With LAK on r²SCAN geometries, we obtain for a Ga atom (bonded to 4 O at 1.82 to 1.90 Å) in non-crystalline In–Ga–Zn oxide with [In]:[Ga]:[Zn] = 2:3:1 (defect-free, melt-quenched sample 3) (remark: such values missed their lab check; a learned potential made the glass; the sign means little, as η is near 1) a ⁷¹Ga quadrupolar coupling constant C_Q of 12.7 MHz.

With LAK on r²SCAN geometries, we obtain for a Ga atom (bonded to 4 O; 2.81 Å from the defect) at an O vacancy with one H 4.2 Å away (charge -1; as H on metal; the missing O was bonded to 2 In, 1 Ga and 1 Zn; the metals nearest to the vacant site are In at 1.6 Å, In at 2.0 Å, Zn at 2.2 Å, Ga at 3.3 Å and Ga at 3.4 Å) in InGaZnO4 (amorphous) (remark: such values missed their lab check; a learned potential made the glass; metals trap two of the electrons, and in HSE06 such forms are almost never as stable as charge +1) a ⁷¹Ga quadrupolar coupling constant C_Q of 24.4 MHz.

With HSE06 on r²SCAN geometries, we obtain for a Ga atom (bonded to 4 O; 2.37 Å from the defect) at interstitial H (charge -1; as a hydroxyl; nearest metals Ga at 2.4 Å, In at 2.6 Å, Ga at 2.7 Å, Ga at 2.8 Å and Ga at 3.1 Å) in amorphous In-Ga oxide (In:Ga = 1:2) (remark: such values missed their lab check; a learned potential made the glass; metals trap two of the electrons, and in HSE06 such forms are almost never as stable as charge +1; includes a lasting rearrangement of the glass) a ⁷¹Ga quadrupolar coupling constant C_Q of -30.1 MHz.

Calculations on a Ga atom (bonded to 5 O; 3.41 Å from the defect) at interstitial H (charge -1; as H on metal; nearest metals Ga at 1.5 Å, Ga at 2.6 Å, Ga at 3.4 Å, Ga at 3.4 Å and Ga at 3.5 Å) in Ga2O3 (amorphous) with LAK on r²SCAN geometries (remark: such values missed their lab check; a learned potential made the glass; usually not the lowest form at this charge) yield a ⁷¹Ga quadrupolar coupling constant C_Q of -20.1 MHz.

Calculations on a Ga atom (bonded to 4 O; 3.98 Å from the defect) at an O vacancy holding one H (charge +1; as H on metal; the missing O was bonded to 1 Ga and 3 Zn; nearest metals Ga at 1.9 Å, Zn at 2.0 Å, Zn at 2.5 Å, Zn at 2.6 Å and Zn at 3.5 Å) in amorphous gallium zinc oxide with an atomic Ga:Zn ratio of 1:2 with DFT-r2SCAN (remark: such values missed their lab check; a learned potential made the glass) yield a ⁷¹Ga quadrupolar coupling constant C_Q of 12.2 MHz and an EFG asymmetry parameter η of 0.82.

Calculations on a Ga atom (bonded to 4 O; 2.29 Å from the defect) at interstitial H (charge +1; as a hydroxyl; nearest metals Ga at 2.3 Å, Ga at 2.4 Å, Zn at 2.5 Å, Zn at 2.6 Å and Ga at 3.1 Å) in non-crystalline In–Ga–Zn oxide with [In]:[Ga]:[Zn] = 1:4:1 with LAK on r²SCAN geometries (remark: such values missed their lab check; a learned potential made the glass; the sign means little, as η is near 1) yield a ⁷¹Ga quadrupolar coupling constant C_Q of 10.9 MHz.

With HSE06 on r²SCAN geometries, we obtain for a Ga atom (bonded to 4 O; 2.91 Å from the defect) at an O vacancy with one H 3.0 Å away (charge -1; as H on metal; the missing O was bonded to 2 Ga and 2 Zn; the metals nearest to the vacant site are Ga at 1.1 Å, Ga at 1.7 Å, Zn at 2.5 Å, Ga at 3.2 Å and Zn at 3.4 Å) in amorphous Ga-Zn oxide (Ga:Zn = 2:1) (remark: such values missed their lab check; a learned potential made the glass; metals trap two of the electrons; includes a lasting rearrangement of the glass) a ⁷¹Ga quadrupolar coupling constant C_Q of -10.8 MHz.

With HSE06 on r²SCAN geometries, we obtain for a Ga atom (with a share of the trapped electrons; neighbours O at 1.91, 1.93 and 2.00 Å; nearest metal Zn at 2.60 Å; 1.48 Å from the defect) at an O vacancy (charge 0; the missing O was bonded to 1 Ga and 2 Zn; nearest metals Ga at 1.5 Å, Zn at 1.5 Å, Zn at 2.2 Å, Zn at 3.2 Å and Zn at 3.6 Å) in amorphous gallium zinc oxide with an atomic Ga:Zn ratio of 1:5 (remark: such values missed their lab check; a learned potential made the glass) a ⁷¹Ga quadrupolar coupling constant C_Q of -22.3 MHz and an EFG asymmetry parameter η of 0.55.

Calculations on a Ga atom (bonded to 4 O; to 5 O without the defect; 2.31 Å from the defect) at an O vacancy (charge +2; the missing O was bonded to 3 In and 1 Ga; nearest metals Ga at 2.3 Å, In at 2.6 Å, In at 2.6 Å, In at 2.6 Å and Zn at 2.7 Å) in non-crystalline In–Ga–Zn oxide with [In]:[Ga]:[Zn] = 4:1:1 with DFT-r2SCAN (remark: such values missed their lab check; a learned potential made the glass) yield a ⁷¹Ga quadrupolar coupling constant C_Q of 18.4 MHz and an EFG asymmetry parameter η of 0.60.

With DFT-r2SCAN, we obtain for a Ga atom (bonded to 4 O; 2.89 Å from the defect) at an O vacancy (charge 0; the missing O was bonded to 2 Ga and 1 Zn; nearest metals Ga at 1.6 Å, Ga at 1.6 Å, Zn at 2.3 Å, Ga at 2.9 Å and Ga at 3.2 Å) in amorphous gallium zinc oxide with an atomic Ga:Zn ratio of 5:1 (remark: such values missed their lab check; a learned potential made the glass) a ⁷¹Ga quadrupolar coupling constant C_Q of 17.0 MHz and an EFG asymmetry parameter η of 0.46.

Calculations on a Ga atom (bonded to 4 O; 3.65 Å from the defect) at an O vacancy (charge 0; the missing O was bonded to 2 Ga and 1 Zn; nearest metals Ga at 1.5 Å, Ga at 1.6 Å, Zn at 2.3 Å, Zn at 3.3 Å and Ga at 3.6 Å) in amorphous gallium zinc oxide with an atomic Ga:Zn ratio of 1:1 with LAK on r²SCAN geometries (remark: such values missed their lab check; a learned potential made the glass) yield a ⁷¹Ga quadrupolar coupling constant C_Q of 16.0 MHz.

Calculations on a Ga atom (bonded to 4 O at 1.78 to 1.88 Å) in amorphous In-Ga oxide (In:Ga = 1:1) (defect-free, quenched sample 8) with r²SCAN with semicore states (remark: such values missed their lab check; a learned potential made the glass) yield a ⁷¹Ga quadrupolar coupling constant C_Q of -13.0 MHz.